Simulation summary

a free-standing (0001) film of 4 cation layers cut from wurtzite (P63mc) ZnO, 2×2 cell, with 1 × (O²⁻ added on the positive face and O²⁻ taken off on the negative face) per 36 Å² cell by r²SCAN on r²SCAN+rVV10 geometries (remark: not checked against measurements) -> E_surf (mean of both faces) 1.6 J/m², energy above the bulk wurtzite phase (P63mc) 447.6 meV per cation, difference in vacuum energy level, positively poled face minus negatively poled face -0.04 eV
amorphous HfO2 with 6.7 OH per nm², reaction [C4H9S]* + HfCp2Cl2 → Cl* + [C4H9S]Hf(C5H5)2Cl (HfCp2Cl2 = dichlorobis(cyclopentadienyl)hafnium) at a full inhibitor layer of butanethiol (bound by BuSH + OH* → C4H9S* + H2O; 3.3 per nm²), less one molecule per cell,, 1.19 nm² cell, gas at 10 Pa by transition-state theory on ωB97M-V//r²SCAN+rVV10 (remark: not checked against measurements; from a constrained structure, not a true saddle; in the adsorbed product the ligand only bridges to the surface; one patch of a glass that a learned potential made; the constraint may raise the top; the products lie above the transition state; with estimated vibrations) -> base-10 logarithm of the per-site net rate in s⁻¹ at 150 °C, assuming no competing reactions -2.8, base-10 logarithm of the per-site net rate in s⁻¹ at 250 °C, assuming no competing reactions -1.3, base-10 logarithm of the per-site net rate in s⁻¹ at 350 °C, assuming no competing reactions -0.4
CCC(ads) on Rh(211) by rev-vdW-DF2 (remark: this method missed its lab check) -> formation energy with CH4(g) and H2(g) as reference states 4.35 eV
reaction RhF3(g) → RhF2(g) + F(g) by ωB97M-V//ωB97X-D3(BJ) (remark: not checked against measurements) -> bond dissociation energy at 0 K 2.40 eV